Simulation summary

crystal  symmetry  system  theory  remark  result
cubic Y2O3  Ia-3  Ni on Y's site, on the Y site with 6 O neighbours at a mean 2.28 Å, net spin 2 μB at charge -1 and 1 μB at charge -2, in a metastable form at charge -2  DD-r²SCAN  one vibration describes it poorly; such values missed their lab check  Huang–Rhys factor on the q = -1 potential energy surface, starting from the q = -2 structure 87; ħΩ (charge -1, -1/-2 configuration coordinate) 22 meV; ħΩ (charge -2, -1/-2 configuration coordinate) 20 meV
tetragonal dititanium nitride  P4_2/mnm, no. 136  anti-rutile-type structure, in shear on (010) along [001], other stresses relaxed  r2SCAN  -  lowest phonon frequency at 17.5% shear strain (small-supercell wavevectors, translational modes excluded, negative if imaginary) 2.72 THz
zinc blende ZnTe  -  tellurium monovacancy, total spin moment of 0 μB in the +2 charge state and 1 μB in the +1 charge state  HSE06  one charge is never the lowest (negative U)  ε(2+/+) − E_v 1.56 eV; E_c − ε(2+/+) 0.69 eV
CuAu-ordered Ga0.5Al0.5As  P-4m2, no. 115  vanadium atom occupying an aluminum lattice site, ordered compound, μ_i set to the pure elements  HSE06  a hybrid suits this metal reservoir poorly; not checked against measurements  formation energy with the Fermi level at midgap 0.63 eV; most stable charge state with the Fermi level at midgap 0.00 e; defect formation energy of the 0 charge state for E_F at the valence band edge 0.63 eV; defect formation energy of the -1 charge state for E_F at the valence band edge 2.07 eV
amorphous oxide with a metal composition of In:Ga:Zn = 10:1:1  -  O atom (bonded to 3 In and 1 Ga; 3.60 Å from the defect) at an O vacancy holding one H (charge +1; as H on metal; the missing O was bonded to 2 Ga and 1 Zn; nearest metals Ga at 1.8 Å, Zn at 1.9 Å, Ga at 2.8 Å, Ga at 3.2 Å and In at 3.5 Å)  LAK on r²SCAN geometries  such values missed their lab check; a learned potential made the glass  ¹⁷O quadrupolar coupling constant C_Q -2.36 MHz
the gas-phase ion-pair formation e⁻ + MnCp(CO)2(OH2) → MnCp(CO)2⁻ + H2O⁺ + e⁻  -  -  ωB97M-V//ωB97X-D3(BJ)  not checked against measurements; the double hybrid and the other functionals disagree  thermodynamic threshold (T = 0 K) 11.83 eV
4H-SiC  P63mc  N on C's site next to S on C's site, in its lowest form at each charge  HSE06  not checked against measurements  ΔE_f (q = 0) at a hydrostatic volume change ΔV/V_0 = -1.5% 212 meV; ΔE_f (q = 0) at a hydrostatic volume change ΔV/V_0 = +1.5% -211 meV; change in defect formation energy at -2% biaxial strain in the (001) plane for charge state 0 557 meV; change in defect formation energy at +2% biaxial strain in the (001) plane for charge state 0 -863 meV; change in defect formation energy at -1% strain under uniaxial stress along [100] for charge state 0, most favorable orientation 69 meV; change in defect formation energy at +1% strain under uniaxial stress along [100] for charge state 0, most favorable orientation -180 meV
wurtzite aluminum nitride  P6_3mc, no. 186  defect pair of a calcium atom occupying an aluminum lattice site and a boron atom occupying an aluminum lattice site, charge 0, spin 1/2, about Cs symmetry, nucleus: N with 1 B at 1.44 Å, 2 Al at 1.89 Å and 1 Ca at 2.25 Å, 3.36 Å from the atom with the most spin  HSE06  -  ¹⁴N isotropic hyperfine coupling constant 1.27 MHz; nitrogen-14 anisotropic hyperfine parameter (A∥ − a)/2 1.34 MHz; ¹⁴N nuclear quadrupole coupling constant 0.99 MHz; EFG asymmetry parameter η 0.26; Voronoi spin population of the atom 0.023 electrons; s-orbital spin population in the atom's PAW sphere 0.001 electrons
surface reaction (CH3)2NNH2_ads → CH3N(CH2)NH2_ads + H_ads on Ru(0001) with 4.9 × 10¹⁴ cm⁻² of preadsorbed C2H5  -  cell cross-section 1.02 nm^2  RPBE//rev-vdW-DF2  the layer has a lower arrangement that the search missed; the search may have missed a lower arrangement of the layer; any barrier to entering the layer is left out  E_TS − E(gas-phase reactant) 1.56 eV
rutile (titanium dioxide)  -  copper atom occupying a titanium lattice site, total spin moment of 2 μB in the -1 charge state and 1 μB in the -2 charge state  DD-r²SCAN  depends on the cell's size  ε(-/2-) − E_v 1.14 eV; E_c − ε(-/2-) 2.33 eV
orthorhombic Hf0.5Zr0.5O2 thin film between (111)-oriented TiN electrodes  -  O atom (bonded to 2 Ti at 2.14 to 2.33 Å and 3 Zr at 2.22 to 2.37 Å; 2.4 Å from the defect's centre; 1.5 Å outside the electrode's outer plane that the polarization points towards) at a Ti vacancy (in the electrode's outer plane that the polarization points towards) in a stack  LAK ΔSCF on r²SCAN geometries  atoms' shifts narrowly missed their lab check; one small model of the interface; atoms move off their sites; the stack's own moments are left out; the shift's zero is unsure by a few tenths of an eV  ΔE_B(O 1s) relative to the mean defect-free o-Hf0.5Zr0.5O2 line at 3–5.5 Å from the metal -0.26 eV
a-GaZnO (Ga:Zn = 2:1)  -  Zn atom (bonded to 4 O at 1.90 to 2.12 Å), sample 3, generated by quenching, no defect introduced  LAK on r²SCAN geometries  such values missed their lab check; a learned potential made the glass  ⁶⁷Zn NQCC (C_Q) 30.5 MHz